First-principles data

Compound	Symmetry	Method	Result
CuC3N2H4Cl3	P-1	HSE06 hybrid DFT	maximum absolute site-projected moment within Cu spheres 0.66 Bohr magnetons
Fe2Ir3	R-3m	r2SCAN meta-GGA	shear modulus G 142 GPa; elastic modulus 362 GPa; Poisson ratio 0.28; density 16.9 g cm⁻³; bulk modulus B 275 GPa; A_U 0.56
Sr2LaNpO6	P21/c	r2SCAN+U	mean atomic volume 16.2 Å^3/atom
Ag2FeO4	Fddd	r2SCAN+U	shortest Fe–O bond length 1.86 Å; shortest Ag–O bond length 2.04 Å
BaSr2AgCl8	P-1	r2SCAN+rVV10	shortest Ag–Cl bond length 2.44 Å; shortest Sr–Cl bond length 2.88 Å; shortest Ba–Cl bond length 3.01 Å
SrPtAuBi2	P21/m	r2SCAN+rVV10	EFG V_zz (Sr) 2.81 ×10²¹ V/m²; η of the EFG at Sr 0.76; magnitude of the Sr quadrupole coupling constant 20.7 MHz; maximum strontium nuclear quadrupole resonance (NQR) frequency 3.28 MHz
LaNiIn5	P4/mmm	r2SCAN meta-GGA	CIELAB lightness L* 85; colour parameter a* -2; b* 2; C* 2
C17H40N8O10	C2	r2SCAN+rVV10	hole effective mass along the b axis 16 m₀; effective mass of holes in the a direction 46 m₀